Computed values

According to r2SCAN, Pb substituting for Sn in SrSnO3 (Cmcm) (1 in 6) has an a-axis length of 3.210 Å, a b of 10.81 Å, a cell length c of 7.745 Å, a mean dopant–neighbour distance over the 6 closest atoms of 2.191 Å and a relative change in volume per atom of 1.551 %.

At the r2SCAN level, Sr3Ta4O12 (Im-3) shows an a-axis length of 7.988 Å.

At the r2SCAN+rVV10 level, a Sn dopant on a Ge site (site 1 of 2) in gamma-germanium monoselenide (P63mc) (1 out of 16) shows an a-axis length of 3.770 Å, a cell length c of 15.64 Å, a mean dopant–neighbour distance over the 3 closest atoms of 2.680 Å and a relative change in volume per atom of 1.370 %.

At the PBEsol level, a Sn dopant on a Zn site (5-fold site) in Sr2PdZn3Ga4 (C222) (1 out of 9) shows an a-axis length of 6.200 Å, a b of 6.190 Å, a cell length c of 10.49 Å, a mean dopant–neighbour distance over the 5 closest atoms of 2.787 Å and a relative change in volume per atom of 1.972 %.

At the r2SCAN level, MgLaSn (Fmmm) shows an a-axis length of 6.478 Å, a b of 6.479 Å, a cell length c of 16.58 Å, a ρ of 5.381 g cm⁻³, a mean nearest-neighbour distance of 3.189 Å and an average distance between Mg and its 12 nearest neighbours of 3.315 Å.

According to HSE06, a Te dopant on a Br site in K3F2Br (Immm) (1 out of 5) has an a-axis length of 4.375 Å, a b of 5.319 Å, a cell length c of 13.66 Å, a mean dopant–neighbour distance over the 8 closest atoms of 3.585 Å and a relative change in volume per atom of 2.185 %.

According to HSE06, Cd7ZnSe5Te3 (P3m1) has an a-axis length of 4.416 Å and a cell length c of 28.96 Å.

According to r2SCAN, a Pb dopant on a Ti site in tetragonal STO (1 out of 8) has an a-axis length of 5.552 Å, a cell length c of 7.943 Å, a mean dopant–neighbour distance over the 6 closest atoms of 2.103 Å and a relative change in volume per atom of 2.745 %.

At the HSE06 level, Cl substituting for O (site 2 of 4) in LaPO4 (P21/c) (1 in 16) shows an a-axis length of 6.488 Å, a cell length c of 8.196 Å and a relative change in volume per atom of 12.48 %.

According to r2SCAN, KLi2As (R-3m) has an a-axis length of 4.427 Å and a cell length c of 16.73 Å.

According to r2SCAN, a Sb dopant on a Nb site (3-fold site) in hexagonal perovskite Ba5Nb4O15 (1 out of 4) has an a-axis length of 5.807 Å, a cell length c of 11.86 Å, a mean dopant–neighbour distance over the 3 closest atoms of 1.903 Å and a relative change in volume per atom of 0.239 %.

According to r2SCAN+D3(BJ), NbOBrI2 (C2) has an a-axis length of 14.47 Å, a b of 3.907 Å, a cell length c of 12.21 Å and an angle β between the conventional lattice vectors a and c of 119.0 deg.